{"compound": "trigonal As₂In₆N₃P", "space_group": "No. 156", "system": "P3m1 site ordering, fraction of unlike pairs = 0%", "method": "PET-MAD-S 1.6 (machine-learned potential)", "E − E(P3m1 order, 33% unlike pairs) [meV/atom]": -23.70}